Calculated properties

When SrPbSSe (R3m) is calculated with r²SCAN, the formation energy is -1.53 eV/atom.
We ran PET-OMat-S (machine-learned potential) on orthorhombic intermetallic SrLi2Pt (#63) and found that its formation energy is -0.48 eV/atom.
We ran MS2 on monoclinic hafnium zirconium tin oxide HfZrSn2O8 (#6) and found that its mean electron effective mass is 0.46 m_e.
We ran revPBE0 on ZrMnRhGe (F-43m) and found that its theoretical smallest direct gap is 2.269 eV.
We ran r²SCAN on Ir2Rh4Al3Ge3 (Pmmm) and found that its density is 10.98 g/cm³, its mean distance to the nearest neighbour is 2.622 Å, its lattice constant a is 2.893 Å, its lattice constant b is 5.779 Å, its lattice constant c is 9.903 Å and its mean distance from the Ge site to its 8 nearest neighbours is 2.629 Å.
We ran r2SCAN+D3(BJ) on monoclinic Zr2VS4Te2 (#8) and found that its density of states within about 0.2 eV of the Fermi level is 0.400 states/eV per atom, its spin polarisation near the Fermi level is 70.84 % and its largest spin moment on one atom is 1.535 μB.
We ran r²SCAN on rhombohedral barium sodium phosphide BaNa6P (#166) and found that its volume is 41.5 Å³/atom.
We ran GGA-PBEsol on Ti3MoC3N (R3m) (remark: without LO-TO splitting) and found that its highest zone-center phonon frequency is 710 cm-1.